{"compound": "cubic perovskite strontium hafnate", "method": "DFT-PBE", "remark": "without LO-TO splitting", "highest Γ-point phonon frequency [1/cm]": 567}
{"compound": "MoNb2ZrN4", "space_group": "P3m1", "method": "PET-OMat-S (machine-learned potential)", "average volume per atom [Å^3/atom]": 11.2}
{"compound": "In6P3As2Sb", "space_group": "P1", "method": "r2SCAN+D3(BJ)", "remark": "doubtful: the gap is so narrow that the bands may be crossed or inverted", "calculated band gap [eV]": 0.09}
{"compound": "Si2N2O", "space_group": "Cmc21", "system": "+3% biaxial strain in the (100) plane", "method": "DFT (r2SCAN)", "CBM effective mass [m₀]": 0.43}
{"compound": "RuNi3", "space_group": "R-3m", "method": "PET-OMat-S (machine-learned potential)", "elastic stiffness c44 [GPa]": 95.11, "VRH Poisson's ratio": 0.298, "longitudinal acoustic velocity (polycrystalline average) [km s⁻¹]": 5.996, "aggregate shear-wave velocity VS [km s⁻¹]": 3.216, "Debye temperature derived from elastic moduli [K]": 470.8}
{"compound": "Mn3Cr3Li4O12", "space_group": "F222", "method": "PBE+U", "net magnetization [μB/atom]": 0.86}
{"compound": "SnSi4Ge5", "space_group": "R3m", "system": "+2% biaxial strain in the (11-20) plane, other dimensions held", "method": "MACE-MPA-0 (machine-learned potential)", "strain energy Es [meV atom⁻¹]": 9.563, "mean biaxial stress (tension positive) [GPa]": 3.142}
{"compound": "Nb2CrFeCo8", "space_group": "P63mc", "method": "DFT-PBE", "a [Å]": 4.694, "unit-cell parameter c [Å]": 15.46}
{"compound": "In5GaSb3As3", "space_group": "Cm", "method": "PET-MAD-S 1.6 (machine-learned potential)", "remark": "without LO-TO splitting", "highest Γ-point phonon frequency [1/cm]": 225}
{"compound": "In2AgNiPd", "space_group": "P3m1", "system": "biaxially strained by +0.75% in the (0001) plane", "method": "MACE-MPA-0 (machine-learned potential)", "strain energy Es [meV atom⁻¹]": 1.130, "mean biaxial stress (tension positive) [GPa]": 1.271}
{"compound": "NbTiSr2O6", "space_group": "P4/mmm", "system": "under uniaxial strain of -0.8% in the [001] direction", "method": "DFT-PBEsol", "average strain perpendicular to the loading direction [%]": 0.167}
{"compound": "PdFe", "space_group": "P-6m2", "method": "PET-OMat-S (machine-learned potential)", "elastic stiffness c44 [GPa]": 55.60, "VRH Poisson's ratio": 0.334, "longitudinal acoustic velocity (polycrystalline average) [km s⁻¹]": 4.986, "aggregate shear-wave velocity VS [km s⁻¹]": 2.487, "Debye temperature derived from elastic moduli [K]": 345.9}
{"compound": "Ga2Zn3Pt3", "space_group": "Pmm2", "system": "lattice parameters set to Pt3Zn3Sn2 values", "method": "DFT-PBEsol", "calculated band gap [eV]": 0.00}
{"compound": "ordered InTe0.5S0.5", "space_group": "Fmmm", "system": "biaxially strained by -0.5% in the (001) plane", "method": "DFT (r2SCAN)", "strain energy Es [meV atom⁻¹]": 0.303, "mean biaxial stress (tension positive) [GPa]": -0.295}
{"compound": "BiInNi3", "space_group": "P-6m2", "method": "MACE-MPA-0 (machine-learned potential)", "remark": "without LO-TO splitting", "highest Γ-point phonon frequency [1/cm]": 217}
{"compound": "rock-salt LuS", "space_group": "Fm-3m", "system": "-2% biaxial strain in the (110) plane", "method": "PBE+D3(BJ)", "strain energy Es [meV atom⁻¹]": 9.056, "mean biaxial stress (tension positive) [GPa]": -4.210}